Computed values

crystal & space group & case & theory & remark & result \\
\hline
CuNaSe & #67 & ε_biax = +2% in the (001) plane, all other strains zero & DFT-PBEsol & - & average distance from each atom to its closest neighbor 2.501 Å; shortest Cu–neighbor distance in the first coordination shell 2.259 Å; distance from Cu to its farthest first-shell neighbor 2.259 Å \\
TiZrHfSiS8 & #82 & - & DFT-PBEsol & - & hole effective mass mh* harmonically averaged over directions 0.619 m_e \\
GaIn4N4As & #119 & - & MACE-MPA-0 (machine-learned potential) & without LO-TO splitting & highest-frequency Γ mode without LO–TO splitting 532 cm-1 \\
Ni3Fe7 & #12 & +1% axial strain in the [001] direction & HISS & - & computed energy band gap 0.00 eV \\